Q: What does HSE06-D3(BJ) on r²SCAN+rVV10 geometries give for a bilayer of SnSSe (Se-Sn-S from the bottom) on SnSSe (S-Sn-Se from the bottom) in AbC BcA stacking (sites lettered from the bottom, anions in capitals) (remark: not checked against measurements; sensitive to the layer spacing, which this method didn't relax)?
A: The energy relative to AbC AbC stacking is 18.07 meV per unit cell.

Q: What does HSE06-D3(BJ) on r²SCAN+rVV10 geometries give for bilayer PbCl2 with CdI2-type layers in parallel AbC BcA registry (sites lettered from the bottom, anions in capitals) (remark: not checked against measurements; sensitive to the layer spacing, which this method didn't relax)?
A: The energy relative to AbC AbC stacking is -20.87 meV per unit cell.

Task: estimate the optB86b-vdW result for a bilayer of ZrSSe (S-Zr-Se from the bottom) in AbC CaB stacking (sites lettered from the bottom, anions in capitals) (remark: not checked against measurements; sensitive to the choice of valence shells).
Answer: energy relative to AbC AbC stacking 82.37 meV per unit cell and interlayer spacing between the facing atomic planes 3.525 Å

Task: estimate the optB86b-vdW result for a parallel-stacked MgBr2 (top)/ZrSe2 (bottom) bilayer in the AbC BcA configuration (sites lettered from the bottom, anions in capitals, strained to a common lattice) (remark: not checked against measurements; sensitive to the choice of valence shells).
Answer: energy relative to AbC AbC stacking 12.18 meV per unit cell and interlayer spacing between the facing atomic planes 3.246 Å

Task: estimate the r²SCAN+rVV10 result for a ZrSSe/PtSe2 stack with the upper layer slid 1/6 of the long diagonal away from AbC CaB stacking, ZrSSe uppermost in Se-Zr-S order from the bottom (sites lettered from the bottom, anions in capitals, strained to a common lattice, AbC AbC is at 1/3) (remark: not checked against measurements).
Answer: energy relative to AbC AbC stacking 61.98 meV per unit cell, interlayer spacing between the facing atomic planes 3.464 Å and electrostatic potential step (vacuum above minus below) -35.2 mV

Q: What does DFT-LDA give for a vertically stacked bilayer of HfSSe over ZrS2 (HfSSe ordered S-Hf-Se from below) in AbC BcA stacking (sites lettered from the bottom, anions in capitals, strained to a common lattice) (remark: not checked against measurements)?
A: The energy relative to AbC AbC stacking is 37.71 meV per unit cell, the interlayer spacing between the facing atomic planes is 2.972 Å, the electrostatic potential step (vacuum above minus below) is -22.5 mV, the interlayer shear mode of rigid layers is 8.0 cm-1 and the interlayer breathing mode of rigid layers is 33.7 cm-1.

Q: What does HSE06-D3(BJ) on r²SCAN+rVV10 geometries give for a bilayer of ZrSSe (S-Zr-Se from the bottom) on HfSe2 in AbC BcA stacking (sites lettered from the bottom, anions in capitals, strained to a common lattice) (remark: not checked against measurements; sensitive to the layer spacing, which this method didn't relax)?
A: The energy relative to AbC AbC stacking is 36.48 meV per unit cell.

Q: What does rev-vdW-DF2 give for a parallel bilayer of CdI2-type CaCl2 in AbC CaB stacking (sites lettered from the bottom, anions in capitals) (remark: not checked against measurements)?
A: The energy relative to AbC AbC stacking is 54.74 meV per unit cell and the interlayer spacing between the facing atomic planes is 3.674 Å.

Task: estimate the DFT-LDA result for a bilayer of BiTeBr (Te-Bi-Br from the bottom) midway between AbC AbC and AbC BcA stacking (sites lettered from the bottom, anions in capitals) (remark: not checked against measurements).
Answer: energy relative to AbC AbC stacking 28.99 meV per unit cell, interlayer spacing between the facing atomic planes 3.073 Å and electrostatic potential step (vacuum above minus below) -1346.0 mV

Task: estimate the HSE06-D3(BJ) on r²SCAN+rVV10 geometries result for a SnSe2-supported ZrSSe layer (Se-Zr-S bottom to top) in the registry halfway between AbC AbC and AbC BcA (sites lettered from the bottom, anions in capitals, strained to a common lattice) (remark: not checked against measurements; sensitive to the layer spacing, which this method didn't relax).
Answer: energy relative to AbC AbC stacking 36.18 meV per unit cell

Q: What does optB86b-vdW give for an AbC CaB-stacked parallel bilayer of CdCl2 over SnSe2 (sites lettered from the bottom, anions in capitals, strained to a common lattice) (remark: not checked against measurements; sensitive to the choice of valence shells)?
A: The energy relative to AbC AbC stacking is 66.08 meV per unit cell and the interlayer spacing between the facing atomic planes is 3.705 Å.

Q: What does DFT-LDA give for untwisted (0°) bilayer CaI2 in the AbC BcA registry (sites lettered from the bottom, anions in capitals) (remark: not checked against measurements)?
A: The energy relative to AbC AbC stacking is 6.62 meV per unit cell, the interlayer spacing between the facing atomic planes is 3.305 Å, the interlayer shear mode of rigid layers is 12.4 cm-1 and the interlayer breathing mode of rigid layers is 26.2 cm-1.

Task: estimate the HSE06-D3(BJ) on r²SCAN+rVV10 geometries result for a parallel bilayer of MgI2 midway between AbC AbC and AbC BcA stacking (sites lettered from the bottom, anions in capitals) (remark: not checked against measurements; sensitive to the layer spacing, which this method didn't relax).
Answer: energy relative to AbC AbC stacking 22.51 meV per unit cell

Task: estimate the DFT-LDA result for a PtSe2-supported SnSSe layer (Se-Sn-S bottom to top) in the registry halfway between AbC AbC and AbC BcA (sites lettered from the bottom, anions in capitals, strained to a common lattice) (remark: not checked against measurements).
Answer: energy relative to AbC AbC stacking 28.01 meV per unit cell, interlayer spacing between the facing atomic planes 2.864 Å and electrostatic potential step (vacuum above minus below) -211.1 mV